{"compound": "amorphous Hf2Si2O5N2", "system": "reaction Si-O + H2O → Si-OH + H-O of one molecule with one Si-O bond, at one 1.7 Å bond picked as typical, with the attacked Si bonded to 3 O and 1 N, and the leaving O to 2 Si and 1 Hf at angles of 121° and 127° to the bond, with the molecule beside it, before it reacts", "method": "r2SCAN+rVV10", "remark": "a learned potential made the glass; other bonds change too", "separation between the Si under attack and the departing O [Å]": 1.72, "interatomic distance from the attacked Si center to the O of the reacting molecule [Å]": 3.37, "distance d(O–H) between the molecule's O and the H being transferred [Å]": 0.98, "leaving O–transferred H separation [Å]": 2.65}
{"compound": "bimolecular gas-phase exchange SiF4 + AlH3 → SiHF3 + AlH2F", "method": "r2SCAN-D4//ωB97X-D3(BJ)", "remark": "not checked against measurements", "ΔH‡(298 K) relative to separated reactants on the singlet surface [kJ/mol]": -17.3}
{"compound": "CH3C(C)CCH3_ads → CH3C(C)CCH2_ads + H_ads step on the Ru/Si-terminated surface of CsCl-type RuSi(110)", "method": "harmonic transition-state theory on rev-vdW-DF2", "remark": "this method missed its lab check on barriers", "lg(k_fwd/s⁻¹) at 200 °C": 6.7, "lg(k_fwd/s⁻¹) at 300 °C": 7.8, "lg(k_fwd/s⁻¹) at 400 °C": 8.5, "log10 k_b (s⁻¹ per site, unit coverages) at 300 °C": 9.0}
{"compound": "cubic carbon (C)", "space_group": "Fd-3m, #227", "system": "substitutional sulfur impurity (S_C), net charge +1, 1 unpaired e⁻, 1E20 defects/cc, free-carrier scattering omitted", "method": "HSE06 (partly with r2SCAN force constants) + T-matrix and Boltzmann transport", "remark": "the same calculation in r2SCAN missed its lab check on dopants that give free carriers; leaves out scattering by the defect's spin or reorientation; from a small supercell, whose images affect the defect strongly; the force constants are rough", "mean defect-induced phonon scattering rate at 4 THz [ns⁻¹]": 0.88, "mean defect-induced phonon scattering rate at 6 THz [ns⁻¹]": 5.3, "mean defect-induced phonon scattering rate at 8 THz [ns⁻¹]": 23, "mean defect-induced phonon scattering rate at 12 THz [ns⁻¹]": 300, "mean defect-induced phonon scattering rate at 16 THz [ns⁻¹]": 240, "mean defect-induced phonon scattering rate at 24 THz [ns⁻¹]": 120}